Simulation summary

According to r2SCAN, for the best-conducting or the mean polarisation, NaNb3S6 (space group P-31m) (wavelength: 555, thickness: 200) (remark: above a zero of ε1 at 1.41 eV that is too damped to count) has a lowest plasmon energy ħω_p (highest-conductivity or averaged polarization) of 8.76 eV. According to r2SCAN, for the best-conducting or the mean polarisation, tetragonal Cu1 Li5 Sn2 (space group I-42d, tetragonal) has a lowest plasmon energy ħω_p (highest-conductivity or averaged polarization) of 2.15 eV. At the r2SCAN+rVV10, for the best-conducting or the mean polarisation level, Mg2TiNiH6 (space group P4/mmm) shows a lowest plasmon energy ħω_p (highest-conductivity or averaged polarization) of 17.73 eV. At the r2SCAN, for the best-conducting or the mean polarisation level, SrCu3Si (space group P4/nmm) (remark: above a zero of ε1 at 4.11 eV that is too damped to count) shows a lowest plasmon energy ħω_p (highest-conductivity or averaged polarization) of 12.14 eV.